Simulation summary

According to a mean-field microkinetic model on RPBE//rev-vdW-DF2 (worse than guessing on published processes), the thermal Ir ALD process (precursor: (1,5-cyclooctadiene)(ethylcyclopentadienyl)iridium(I), reactant: N$_{2}$H$_{4}$, substrate: Ir(211)) (doses: 10 Pa for 2 s then 100 Pa for 10 s, with 5 s purges, cod: 1,5-cyclooctadiene) (remark: this model missed its lab check; every site acts as a step edge in the model; the precursor already loosens a ligand as it lands; the model has no sink for the precursor's carbon, so any that stays limits growth; self-limited growth) has a net Ir growth per cycle (400 °C) of 0.46 atoms/nm².